We ran HSE06 on a substitutional niobium dopant (Nb_C) in carbon (C) (Fd-3m) (charge -1, spin 1, about Td symmetry, nucleus: C with 4 C at 1.49 to 1.56 Å, 2.59 Å from the atom with the most spin, mean of 12 alike) and found that its isotropic HFCC for ¹³C is 27.5 MHz, its b(¹³C) (where A∥ = a + 2b) is 1.20 MHz, its atomic spin population (Voronoi partitioning) is 0.026 electrons, its s-orbital spin population in the atom's PAW sphere is 0.007 electrons and its p contribution to the site's PAW-sphere spin magnetisation is 0.009 electrons.

We ran DD-PBE0 on HSE06 geometries on Hg on Si's site in 4H-SiC (P63mc) (4H polytype, charge -1, spin 1/2, on the hexagonal site of Si, about C1 symmetry, nucleus: C with 4 Si at 1.87 to 1.89 Å, 6.41 Å from the atom with the most spin) and found that its isotropic HFCC for ¹³C is 8.63 MHz, its b(¹³C) (where A∥ = a + 2b) is 6.45 MHz and its atomic spin population (Voronoi partitioning) is 0.055 electrons.